Calculated properties

Formula, Space group, Functional, Result
CsRbHfO3, "Cmcm, #63", r²SCAN, energy above hull (E_hull) 20 meV/atom; E_coh 5.40 eV/atom; theoretical density 5.75 g/cm^3; formation energy per atom including spin-orbit coupling -2.682 eV/atom
Ba5PdN, C2/c, r²SCAN, principal component of the electric field gradient at the nitrogen site 0.60 ×10²¹ V/m²; quadrupole asymmetry parameter for nitrogen 0.64; absolute value of the nuclear quadrupole coupling constant of nitrogen 0.294 MHz; position of the highest-frequency peak in the nitrogen NQR spectrum 0.267 MHz